First-principles data

Crystal; System; Functional; Remark; O–Y bond length [angstrom]; Interatomic distance of the O-Ti bond (substrate to adsorbate) [angstrom]
hydroxylated bixbyite Y2O3(111) substrate with 3.1 × 10¹⁴ bridging OH groups/cm²; "surface O atom (bonded to Y, and to Ti of the adsorbate; 0.7 Å above the adsorbate-free surface's top heavy atom) beside the adsorbed product of the step O-H* + Ti(NMe2)4 → O-Ti(NMe2)3* + HNMe2, coverage 0.52 per nm²"; r2SCAN+rVV10; the product may have lower forms; 2.30; 1.71